Computed values

orthorhombic zinc germanium dinitride (ZnGeN2) in Ima2, #46, at 10 GPa | vdW-DF-cx | DOS within ~0.2 eV of E_F 0.105 states/eV per atom
hexagonal HfRuN2 in P-6m2, #187 | PBE | DOS within ~0.2 eV of E_F 0.716 states/eV per atom | avg. Fermi velocity v_F 2.681 10⁵ m/s
monoclinic Zr2Ti2Si3Ge in Pm, #6, -1.2% biaxial strain in the (100) plane | PBE | DOS within ~0.2 eV of E_F 0.355 states/eV per atom | E_strained − E_unstrained 4.023 meV per atom | average in-plane stress (tensile positive) -3.177 GPa
tetragonal Ti3Cu2Al2 in I4mm, #107, -3% biaxial strain in the (001) plane | r²SCAN | DOS within ~0.2 eV of E_F 0.666 states/eV per atom | E_strained − E_unstrained 13.93 meV per atom | average in-plane stress (tensile positive) -4.841 GPa
orthorhombic FeNiB2 in Pmn2_1, #31, -0.75% uniaxial strain along [100] | PBE (remark: doubtful) | DOS within ~0.2 eV of E_F 0.438 states/eV per atom
Nb3Co3Ge2Si in P-62m, -3% biaxial strain in the (10-10) plane | r²SCAN | DOS within ~0.2 eV of E_F 0.620 states/eV per atom | spin polarization near the Fermi level 17.56 % | largest local magnetic moment (spin contribution) 0.806 μ_B
tetragonal HfZrCu2Si4 in P4mm, #99, -2% biaxial strain in the (001) plane | PBE | DOS within ~0.2 eV of E_F 0.369 states/eV per atom | E_strained − E_unstrained 9.862 meV per atom | average in-plane stress (tensile positive) -5.163 GPa
hexagonal TaWS4 in P-6m2, #187 | PBE | DOS within ~0.2 eV of E_F 0.382 states/eV per atom
tetragonal TaPdGe in P4/nmm, #129 | PBE | DOS within ~0.2 eV of E_F 0.678 states/eV per atom
monoclinic KFeSSe in Cc, #9 | PBEsol (remark: not the ground state) | DOS within ~0.2 eV of E_F 0.468 states/eV per atom | spin polarization near the Fermi level 36.56 % | largest local magnetic moment (spin contribution) 2.248 μ_B
Ir4GeSi3 in Pm | PBE | DOS within ~0.2 eV of E_F 0.498 states/eV per atom
tetragonal InNaO in P4/mmm, #123 | rVV10 | DOS within ~0.2 eV of E_F 0.228 states/eV per atom | avg. Fermi velocity v_F 5.479 10⁵ m/s
Ta3V in P2/m, -0.8% biaxial strain in the (001) plane | LDA | DOS within ~0.2 eV of E_F 1.456 states/eV per atom
TiNbRu2 in Fm-3m | PBEsol (remark: doubtful) | DOS within ~0.2 eV of E_F 0.826 states/eV per atom
orthorhombic NiCu3 in Cmmm, #65 | PBE | DOS within ~0.2 eV of E_F 0.507 states/eV per atom | avg. Fermi velocity v_F 4.871 10⁵ m/s
TaSi4C5 in P3m1, -0.75% biaxial strain in the (0001) plane | rev-vdW-DF2 | DOS within ~0.2 eV of E_F 0.292 states/eV per atom